DFT-r2SCAN run on 2H-silicon carbide, +4.5% [1-100]/[11-20] shear strain finished: E_strain = 13.94 meV per atom, stress in shear = 9.591 GPa
DFT-r2SCAN run on In2SnS (space group I-42d), (001) biaxial strain, ε = +0.75% finished: E_strain = 0.570 meV per atom, mean in-plane stress (negative in compression) = 0.391 GPa
r2SCAN+D3(BJ) run on Sn2TiS2Se4 (space group P-3m1), (0001) biaxial strain, ε = +3% finished: E_strain = 18.34 meV per atom, mean in-plane stress (negative in compression) = 3.893 GPa
DFT (LDA) run on CaY2SnO6 (space group R3), +3% biaxial strain in the (10-10) plane finished: E_strain = 15.50 meV per atom, mean in-plane stress (negative in compression) = 6.062 GPa
PET-OMat-S (machine-learned potential) run on Rh2In3 (space group P-3m1), -1.6% uniaxial strain along [0001] finished: E_strain = 2.461 meV per atom, uniaxial stress σ (positive in tension) = -2.612 GPa
r2SCAN+D3(BJ) run on rhombohedral Sb2Te3 (space group R-3m), -1.6% uniaxial strain along [1-100] finished: E_strain = 1.544 meV per atom, uniaxial stress σ (positive in tension) = -0.934 GPa
MACE-MPA-0+D3(BJ) (machine-learned potential) run on PbCd3Se3Te (space group Pmm2), (010) biaxial strain, ε = +1.5% finished: E_strain = 1.730 meV per atom, mean in-plane stress (negative in compression) = 0.573 GPa
DFT-PBEsol run on Na2Ga2OSe3 (space group C2), +1% uniaxial strain along [010], other dimensions held finished: E_strain = 0.450 meV per atom, uniaxial stress σ (positive in tension) = 0.647 GPa